r2SCAN+rVV10 gives Rb3Ge2I7 in I4/mmm a Bader volume averaged over Rb sites of 32.1 Å3, a Bader volume averaged over Ge sites of 18.4 Å3 and a Bader volume averaged over I sites of 51.3 Å3.
r²SCAN gives La2RuAgC in P4/mmm an absolute value of the nuclear quadrupole coupling constant of ruthenium of 326 MHz, a Ru NQR frequency ν_NQR (highest line) of 97.7 MHz, an electric field gradient (EFG) V_zz at carbon nuclei of -3.62 ×10²¹ V/m² and a η of the EFG at C of 0.00.
r2SCAN+rVV10 predicts that AuSn3Te4 in R3m has an electron occupation of the 5d subshell per gold atom of 9.7, an occupied Au 5d band centre relative to E_F of -4.02 eV, an electron occupation of the 5s subshell per tin atom of 1.8, an occupied Sn 5s band centre relative to E_F of -6.27 eV, an electron occupation of the 5p subshell per tin atom of 2.0 and an electron occupation of the 5s subshell per tellurium atom of 1.8.
r²SCAN predicts that SrCdAsH in P6_3mc has a ΔH_f of -0.77 eV per atom.